First-principles data

CaAgSI (R-3m) by PET-OMat-S+D3(BJ) (machine-learned potential) => compression modulus 33 GPa
YAgTeSe (No. 35) by GGA-PBEsol => compression modulus 51 GPa
As<sub>3</sub>PS<sub>6</sub> (No. 4) by rVV10 => compression modulus 22 GPa
Ga3SeS (P2/m) by GGA-PBEsol => compression modulus 49 GPa
VCu2 (Immm) by HSE => compression modulus 170 GPa
Ta2WNi (P4/mmm) by HSE => compression modulus 236 GPa
NaCaBi (No. 216) by LDA => compression modulus 29 GPa
ordered Ba<sub>2</sub>PCl<sub>0.5</sub>Br<sub>0.5</sub> (No. 10) by GAM => compression modulus 27 GPa